Li2TaNbO6 (lithium tantalum niobium oxide) (No. 146), neutral tantalum vacancy (V_Ta), 40-atom cell, from the pure elements; LDA (remark: doubtful: it includes the strain energy of another functional's geometry); defect formation enthalpy ΔH_f: 18.80 eV
Hf3TiO8 (hafnium titanium oxide) (No. 121), neutral oxygen vacancy (V_O) (3-fold site), 24-atom cell, from the pure elements; SCAN (remark: doubtful: it includes the strain energy of another functional's geometry); defect formation enthalpy ΔH_f: 6.48 eV
Al3P2As (No. 156), neutral phosphorus-on-aluminum antisite defect (P_Al) (next to 4 P), 24-atom cell, from the pure elements; PBE+D3 (remark: doubtful: it includes the strain energy of another functional's geometry); defect formation enthalpy ΔH_f: 2.71 eV
SnGeBi4Se4Te4, neutral tin-on-bismuth antisite defect (Sn_Bi) (site 2 of 4) in a sheet, 28-atom cell, from the pure elements; PBE+D3(BJ) (remark: doubtful: it includes the strain energy of another functional's geometry); defect formation enthalpy ΔH_f: -0.13 eV
NbTaS2Te2 (No. 187), neutral niobium vacancy (V_Nb), 24-atom cell, from the pure elements; PBE+D3(BJ); defect formation enthalpy ΔH_f: 2.00 eV
W2Ta2S7Se (No. 156), neutral selenium-on-sulfur antisite defect (Se_S) (site 3 of 7), 36-atom cell, from the pure elements; MACE-MPA-0 (machine-learned potential) (remark: doubtful: it includes the strain energy of another functional's geometry); defect formation enthalpy ΔH_f: 0.39 eV
m-hafnia, neutral oxygen vacancy (V_O) (3-fold site), 24-atom cell, Hf-rich; r2SCAN; defect formation enthalpy ΔH_f: 1.16 eV
Al2GaInSc8N12 (No. 2), neutral scandium vacancy (V_Sc) (site 1 of 4), 24-atom cell, from the pure elements; PBE (remark: doubtful); defect formation enthalpy ΔH_f: 8.78 eV
Hf2WTiO8 (hafnium tungsten titanium oxide) (No. 65), neutral hafnium vacancy (V_Hf), 24-atom cell, from the pure elements; PBEsol (remark: doubtful: it includes the strain energy of another functional's geometry); defect formation enthalpy ΔH_f: 4.78 eV
CsCl-type CdAg, neutral silver-on-cadmium antisite defect (Ag_Cd), 32-atom cell, Ag-rich; PBE (remark: doubtful: it includes the strain energy of another functional's geometry); defect formation enthalpy ΔH_f: -0.13 eV
β-MgCl2 (P-3m1), neutral Li interstitial, under +1% of biaxial strain in the (0001) plane, 27-atom cell, Mg-rich; PBEsol (remark: doubtful: it includes the strain energy of another functional's geometry); defect formation enthalpy ΔH_f: 1.05 eV
Bi2Sb2SeSTe4, neutral tellurium vacancy (V_Te) (site 2 of 4) in a sheet, 20-atom cell, from the pure elements; r2SCAN+D3(BJ) (remark: doubtful: it includes the strain energy of another functional's geometry); defect formation enthalpy ΔH_f: 2.10 eV
Ga5AlP3Sb3 (P3m1), neutral Sb-on-P antisite (site 3 of 3), 36-atom cell, from the pure elements; PBE+D3 (remark: doubtful: it includes the strain energy of another functional's geometry); defect formation enthalpy ΔH_f: 0.36 eV
HfZr2TiO8 (I-4), neutral Ti vacancy, 48-atom cell, from the pure elements; r2SCAN; defect formation enthalpy ΔH_f: 15.69 eV
Rh2As (Fm-3m), neutral As-on-Rh antisite, 24-atom cell, As-rich; r2SCAN; defect formation enthalpy ΔH_f: 1.77 eV
NbTiCN (No. 187), neutral niobium vacancy (V_Nb) (next to 5 C), 36-atom cell, from the pure elements; AM05 (remark: doubtful: it includes the strain energy of another functional's geometry); defect formation enthalpy ΔH_f: 4.86 eV
Na2PdC2 (P-3m1), neutral Na interstitial, 30-atom cell, from the pure elements; PBEsol (remark: doubtful); defect formation enthalpy ΔH_f: -0.13 eV
GeSi2 (No. 156), neutral germanium vacancy (V_Ge) (next to 4 Ge), 36-atom cell, Ge-rich; PBE (remark: doubtful: it includes the strain energy of another functional's geometry); defect formation enthalpy ΔH_f: 1.42 eV
Ba2SrTi3O9 (barium strontium titanium oxide) (No. 99), neutral oxygen vacancy (V_O) (site 6 of 6), 30-atom cell, from the pure elements; LAK (remark: doubtful: it includes the strain energy of another functional's geometry); defect formation enthalpy ΔH_f: 6.09 eV
PdSeS (P21/c), neutral H interstitial, 24-atom cell, from the pure elements; optB88-vdW (remark: doubtful: it includes the strain energy of another functional's geometry); defect formation enthalpy ΔH_f: 0.61 eV
trigonal Te (P3121), neutral O interstitial, 27-atom cell, from the pure elements; PBE+D3 (remark: doubtful: it includes the strain energy of another functional's geometry); defect formation enthalpy ΔH_f: -0.58 eV
Pb2Sn4S3Se3 (Pm), neutral Se vacancy (site 3 of 3), 24-atom cell, from the pure elements; AM05 (remark: doubtful: it includes the strain energy of another functional's geometry); defect formation enthalpy ΔH_f: 2.23 eV
SiGe (P1), neutral Si vacancy (site 4 of 5), 30-atom cell, Si-rich; r2SCAN (remark: doubtful: it includes the strain energy of another functional's geometry); defect formation enthalpy ΔH_f: 3.30 eV
CdZn2Te3 (cadmium zinc telluride) (No. 8), neutral zinc-on-cadmium antisite defect (Zn_Cd) (site 1 of 2), 36-atom cell, from the pure elements; PBE; defect formation enthalpy ΔH_f: -0.08 eV
BaAg2As2 (barium silver arsenide) (No. 139), neutral silver-on-arsenic antisite defect (Ag_As), 25-atom cell, from the pure elements; PBE; defect formation enthalpy ΔH_f: 0.35 eV
BaSrPt2As2 (barium strontium platinum arsenide) (No. 164), neutral barium vacancy (V_Ba), 24-atom cell, from the pure elements; MACE-MPA-0 (machine-learned potential); defect formation enthalpy ΔH_f: 3.59 eV
ZrTa2C3 (zirconium tantalum carbide) (No. 164), neutral zirconium vacancy (V_Zr), 24-atom cell, from the pure elements; PET-OMat-S (machine-learned potential); defect formation enthalpy ΔH_f: 5.62 eV
YScInN3 (P3m1), neutral Y vacancy, 24-atom cell, from the pure elements; SevenNet-l3i5 (machine-learned potential); defect formation enthalpy ΔH_f: 6.89 eV
HfZrO4 (P-4m2), neutral Hf vacancy, under +2.4% of biaxial strain in the (001) plane, 48-atom cell, from the pure elements; optB86b-vdW (remark: doubtful: it includes the strain energy of another functional's geometry); defect formation enthalpy ΔH_f: 16.38 eV
Sc3In2AlN6 (P4mm), neutral In vacancy (site 2 of 2), 48-atom cell, from the pure elements; LAK (remark: doubtful: it includes the strain energy of another functional's geometry); defect formation enthalpy ΔH_f: 4.60 eV
niobium gallium carbide MAX phase, neutral gallium-on-niobium antisite defect (Ga_Nb), 32-atom cell, from the pure elements; r2SCAN; defect formation enthalpy ΔH_f: 3.20 eV
ZnGePAs (No. 160), neutral zinc vacancy (V_Zn), 28-atom cell, from the pure elements; SevenNet-0 (machine-learned potential); defect formation enthalpy ΔH_f: 2.20 eV